Computed values

DFT-r2SCAN run on Mg9Zn2GaSe12 (Cm, no. 8), (100) facet finished: γ_surf = 0.45 J/m2
DFT-r2SCAN run on KIr2Ge2 (I4/mmm, no. 139), (001) facet finished: γ_surf = 0.39 J/m2
DFT-r2SCAN run on Ir5B2P (I4/mcm, no. 140), (100) facet (remark: perhaps lowered by a distortion) finished: γ_surf = 1.29 J/m2
DFT-r2SCAN run on ThPd6Sn (Fm-3m, no. 225), (110) facet finished: γ_surf = 1.41 J/m2
DFT-r2SCAN run on Co3GaB (Pm-3m), (210) surface finished: γ_surf = 1.67 J/m2
DFT-r2SCAN run on Fe2Al3Si3 (P21/c, no. 14), (011) facet, no spin finished: γ_surf = 1.70 J/m2
DFT-PBEsol run on SrIrSi4 (Pmma), (100) surface finished: γ_surf = 0.62 J/m2
r²SCAN+rVV10 run on Cs2MgTiO4 (Pca21), (012) surface finished: γ_surf = 0.68 J/m2
DFT-r2SCAN run on Ga2O3 (P61, no. 169), (10-11) facet (remark: may be polar) finished: γ_surf = 1.07 J/m2
r²SCAN+rVV10 run on K5(CN2)2Br (I4/mmm, no. 139), (103) facet (remark: may be polar) finished: γ_surf = 0.52 J/m2
DFT-r2SCAN run on ZrBeSi (P63/mmc, no. 194), (10-11) facet finished: γ_surf = 2.34 J/m2
r²SCAN+rVV10 run on CsHg2AuSi2Te6 (P2/c, no. 13), (010) facet finished: γ_surf = 0.12 J/m2
DFT-r2SCAN run on TaNi (Pmma, no. 51), (110) facet finished: γ_surf = 2.62 J/m2
DFT-r2SCAN run on CoNi2B (Pnma), (001) surface finished: γ_surf = 2.42 J/m2
DFT-r2SCAN run on Mn4ScN5 (R-3m, no. 166), (10-17) facet finished: γ_surf = 1.10 J/m2
DFT-r2SCAN run on Nb6O (Pmma, no. 51), (010) facet finished: γ_surf = 2.20 J/m2